First-principles data

1. low-density amorphous InGaZnO4 (4.75 g/cm³), O atom (neighbours Zn at 1.89 Å (which has 3 O), Zn at 1.96 Å (4 O), Zn at 2.00 Å (4 O), Zn at 2.04 Å (4 O); 2.74 Å from the defect) at an O vacancy (charge +2; the missing O was bonded to 1 In and 3 Zn; nearest metals Zn at 2.0 Å, Zn at 2.5 Å, In at 2.5 Å, Zn at 2.9 Å and Zn at 3.2 Å), spectrum broadened by 1 eV, photon energies calibrated using the experimental ZnO peak: r²SCAN with a full core hole (remark: not checked against measurements; a learned potential made the glass) maximum cross-section σ_max of the 1st of 3 O K-edge absorption peaks 0.97 Mb, absolute height of the 2nd of 3 peaks in the oxygen K-edge absorption spectrum 0.96 Mb, O K-edge XANES peak cross-section (peak 3 of 3) 0.40 Mb